Calculated properties

[GGA-PBEsol] La4Zn3O9 (space group P21/c): G-modulus = 37 GPa, modulus of elasticity in tension = 99 GPa
[r²SCAN] Ba2CuZr3F20 (space group P1): G-modulus = 18 GPa, modulus of elasticity in tension = 48 GPa